Computed values

| Crystal | Case | Theory | Remark | Segregation energy from a substitutional site in bulk Mo (negative if bound) [eV] |
|---|---|---|---|---|
| Pd at the bcc Mo Σ17 (530)[001] symmetric tilt grain boundary | solute swapped for a Mo atom 3.0 Å from the plane of the boundary, one per 0.87 nm² of boundary area | r2SCAN | this method missed its lab check | -0.73 |